Calculations on CsNa$_2$GaF$_6$ (space group R3, #146) with r²SCAN yield a mean Bader basin volume V$_{Bader}$ of Cs of 33.7 Å^3, a mean Bader basin volume V$_{Bader}$ of Na of 8.7 Å^3, a mean Bader basin volume V$_{Bader}$ of Ga of 6.6 Å^3 and a mean Bader basin volume V$_{Bader}$ of F of 16.2 Å^3.
With r²SCAN, we obtain for MgZn$_4$Ga (space group F$\bar{4}$3m, #216) a mean Bader basin volume V$_{Bader}$ of Mg of 6.6 Å^3, a mean Bader basin volume V$_{Bader}$ of Zn of 17.3 Å^3 and a mean Bader basin volume V$_{Bader}$ of Ga of 20.8 Å^3.
Calculations on Sc$_2$NbCo$_5$B$_2$ (space group P4/mbm, #127) with r²SCAN yield a mean Bader basin volume V$_{Bader}$ of Sc of 9.7 Å^3, a mean Bader basin volume V$_{Bader}$ of Nb of 14.1 Å^3, a mean Bader basin volume V$_{Bader}$ of Co of 13.3 Å^3 and a mean Bader basin volume V$_{Bader}$ of B of 8.7 Å^3.
Calculations on Rb$_2$SrSnO$_4$ (space group I$\bar{4}$, #82) with r²SCAN yield a mean Bader basin volume V$_{Bader}$ of Rb of 27.7 Å^3, a mean Bader basin volume V$_{Bader}$ of Sr of 19.8 Å^3, a mean Bader basin volume V$_{Bader}$ of Sn of 14.8 Å^3 and a mean Bader basin volume V$_{Bader}$ of O of 20.7 Å^3.